Computed values

| Crystal | Symmetry | Functional | Wavenumber of the lowest-lying optical phonon at the Brillouin zone centre (negative if imaginary) [cm-1] | e-ph resistivity at 300 K (I ∥ ab) [uOhm cm] | Phonon contribution to the c-axis resistivity at 300 K [uOhm cm] | e-ph coupling constant | Mean free path of electrons at 300 K [nm] |
|---|---|---|---|---|---|---|---|
| hexagonal AlCu6Zn | No. 187 | PBEsol | 112.8 | 4.414 | 3.067 | 0.216 | 22.92 |